Task: estimate the DFT-PBEsol result for Be and Si co-doped wurtzite GaN (4.17% and 4.17% of cation sites, respectively) (0 GPa, Ga44Be2Si2N48 quasirandom supercell, single configuration, one polar domain) (remark: the same calculation in r2SCAN+rVV10 missed its lab check).
Answer: piezoelectric constant d33 2.5 pm/V, piezoelectric constant d31 -1.3 pm/V, piezoelectric constant d15 -2.9 pm/V and piezoelectric constant d33,f of a clamped film (along c) 1.86 pm/V

Q: What does DFT-HSE06 give for Pca2₁ HfO2 with Sc on 3.12% and V on 3.12% of the cation sites (zero external stress, one Hf30ScVO64 SQS supercell, one domain, index 1 for the long axis and 3 for the polar axis, pointing along P relative to fluorite) (remark: not checked against measurements)?
A: The piezoelectric constant d33 is -1.8 pm/V, the piezoelectric constant d31 is -7.6 pm/V, the piezoelectric constant d32 is -1.3 pm/V, the piezoelectric constant d15 is -8.1 pm/V, the piezoelectric constant d24 is 5.5 pm/V and the piezoelectric constant d33,f of a clamped film (along c) is -3.80 pm/V.

Task: estimate the DFT-PBEsol result for Pca2₁ ZrO2 with Ga on 3.12% and V on 3.12% of the cation sites (zero external stress, one Zr30GaVO64 SQS supercell, one domain, index 1 for the long axis and 3 for the polar axis, pointing along P relative to fluorite) (remark: not checked against measurements).
Answer: piezoelectric constant d33 -2.2 pm/V, piezoelectric constant d31 -6.1 pm/V, piezoelectric constant d32 -3.1 pm/V, piezoelectric constant d15 -6.6 pm/V, piezoelectric constant d24 12.2 pm/V and piezoelectric constant d33,f of a clamped film (along c) -4.86 pm/V

Task: estimate the DFT (LDA) result for the polar Pca2₁ phase of Hf0.25Zr0.75O2 with 3.12 cat.% Mg and compensating vacancies on 1.56% of O sites (zero external stress, one Zr24Hf7MgO63 SQS supercell, one domain, index 1 for the long axis and 3 for the polar axis, pointing along P relative to fluorite) (remark: not checked against measurements).
Answer: piezoelectric constant d33 -2.9 pm/V, piezoelectric constant d31 -0.4 pm/V, piezoelectric constant d32 -2.9 pm/V, piezoelectric constant d15 -1.8 pm/V, piezoelectric constant d24 9.3 pm/V and piezoelectric constant d33,f of a clamped film (along c) -4.05 pm/V